{"compound": "interstitial W in amorphous HfO2", "system": "charge state +3, EF at midgap, averaged over the lowest-energy site of each cell", "method": "PBEsol on r2SCAN geometries", "remark": "not checked against measurements; a learned potential made the glass; this method may prefer other sites", "dissolution energy relative to bulk W [eV]": 1.92, "insertion energy relative to an isolated W atom [eV]": -7.22}
{"compound": "interstitial Mg in amorphous W36Si14N50", "system": "starting positions at the largest voids, after relaxation, mean over sites", "method": "DFT (r2SCAN)", "remark": "not checked against measurements; a learned potential made the glass", "dissolution energy relative to bulk Mg [eV]": -1.66}
{"compound": "interstitial Ir in amorphous Hf2Si2O5N2", "system": "charge state +2, EF at midgap, averaged over the lowest-energy site of each cell", "method": "PBEsol on r2SCAN geometries", "remark": "not checked against measurements; a learned potential made the glass", "dissolution energy relative to bulk Ir [eV]": 3.87, "insertion energy relative to an isolated Ir atom [eV]": -4.51}
{"compound": "an extra Na atom in amorphous Cu50Zr50", "system": "relaxed from the largest voids, mean over sites", "method": "RPBE on r2SCAN geometries", "remark": "not checked against measurements; a learned potential made the glass", "dissolution energy relative to bulk Na [eV]": 1.88, "solution energy at the saddle point of the lowest-barrier hop, relative to bulk Na [eV]": 2.88}
{"compound": "TiRu", "space_group": "Pm-3m", "system": "zirconium-for-ruthenium substitution, chemical potentials bounded by the elemental phases or spontaneous vacancy formation, competing compounds not considered", "method": "DFT (r2SCAN)", "remark": "not checked against measurements; may not be converged with the cell's size", "solution energy of Zr under Ru-rich conditions, relative to bulk Zr [eV]": 3.14, "solution energy of Zr under Ti-rich conditions, relative to bulk Zr [eV]": 1.45}
{"compound": "interstitial Ir in amorphous Si2N2O", "system": "charge state +3, EF at midgap, averaged over the lowest-energy site of each cell", "method": "HSE06 on r2SCAN geometries", "remark": "not checked against measurements; a learned potential made the glass; the guest binds to a flaw of the glass in some cells", "insertion energy relative to an isolated Ir atom [eV]": 1.56}
{"compound": "non-crystalline GeSe2", "system": "one triplet O2 molecule, energetically preferred site in one glass model, centered 3.32 Å from the nearest atom of the unperturbed network, closest approach O–Ge at 3.33 Å", "method": "r2SCAN on r2SCAN+rVV10 geometries", "remark": "not checked against measurements; a learned potential made the glass; the search can miss sites where the gas takes an electron or reacts", "solution energy (relative to the free gas, negative if bound) [eV]": -0.03}
{"compound": "CoSi2", "space_group": "Fm-3m", "system": "V_Si–P complex, P with 4 Co and 6 Si neighbors, incl. vacancy formation, μ_P from PH3 with H2 released, μ_Si from pure Si", "method": "r2SCAN+rVV10 on rescaled r2SCAN geometries", "remark": "not checked against measurements", "dissolution energy neglecting zero-point vibrations [eV]": -0.15, "E_sol incl. r2SCAN ZPE [eV]": -0.33}
{"compound": "Ti2CN", "space_group": "I41/amd", "system": "F trapped at a vacancy of Ti, F next to 5 Ti and 1 C, host C displaced off the lattice sites, including the vacancy's formation, F taken from F2 gas, removed Ti referred to the pure element", "method": "r2SCAN+rVV10 on rescaled r2SCAN geometries", "remark": "not checked against measurements", "dissolution energy neglecting zero-point vibrations [eV]": 2.82, "E_sol incl. r2SCAN ZPE [eV]": 2.84}
{"compound": "an extra Rh atom in amorphous LaAlO3", "system": "charge -1, Fermi level at mid-gap, mean over cells' lowest sites", "method": "DD-PBE0 on r2SCAN geometries", "remark": "not checked against measurements; a learned potential made the glass", "insertion energy relative to an isolated Rh atom [eV]": -1.13}
{"compound": "ZrC", "space_group": "Fm-3m", "system": "platinum-for-carbon substitution", "method": "PBEsol on r2SCAN geometries", "remark": "not checked against measurements", "solution energy of Pt relative to bulk Pt and diamond [eV]": 3.48}
{"compound": "interstitial Mg in amorphous ZrB2", "system": "starting positions at the largest voids, after relaxation, mean over sites", "method": "PBEsol on r2SCAN geometries", "remark": "not checked against measurements; a learned potential made the glass", "dissolution energy relative to bulk Mg [eV]": 1.08}
{"compound": "AlTa2C", "space_group": "P6_3/mmc", "system": "bismuth-for-aluminum substitution", "method": "optB86b-vdW on r2SCAN geometries", "remark": "not checked against measurements; may not be converged with the cell's size", "defect formation energy of dissolved Bi, chemical potentials fixed by bulk Bi and bulk Al [eV]": 1.93}
{"compound": "non-crystalline ZnSnO3", "system": "one H2O molecule, energetically preferred site in one glass model, centered 1.18 Å from the nearest atom of the unperturbed network, closest approach H–O at 1.39 Å", "method": "rev-vdW-DF2 on r2SCAN+rVV10 geometries", "remark": "not checked against measurements; a learned potential made the glass; bonds of the glass change; for the intact gas, which may also react with the glass; the energy may include a settling of the glass", "solution energy (relative to the free gas, negative if bound) [eV]": -0.38}
{"compound": "ZrN", "space_group": "Fm-3m", "system": "Br trapped at a vacancy of N, Br next to 6 Zr and 12 N, including the vacancy's formation, Br taken from HBr with release of H2, removed N referred to the pure element", "method": "r2SCAN+rVV10 on rescaled r2SCAN geometries", "remark": "not checked against measurements", "dissolution energy neglecting zero-point vibrations [eV]": 6.90, "E_sol incl. r2SCAN ZPE [eV]": 6.92}
{"compound": "borosilicate glass with an atomic ratio B:Si = 4:15 (modeled as Si30B8O72)", "system": "one NH3 molecule, energetically preferred site in one glass model, centered 2.19 Å from the nearest atom of the unperturbed network, closest approach N–B at 1.67 Å", "method": "r2SCAN+rVV10", "remark": "not checked against measurements; the glass is a bond-switching model", "solution energy (relative to the free gas, negative if bound) [eV]": -1.07, "ZPE correction to the solution energy [eV]": 0.18}